Calculated properties

cubic Al8SbAs7 (space group #216), B_Al center, an ordered alloy, on the 16e site with 3 As + 1 Sb neighbours at a mean 2.49 Å; DD-RSH-CAM; minimum B–As interatomic distance in charge state 0 2.17 Å; B displacement from the ideal lattice site, charge state 0 0.02 Å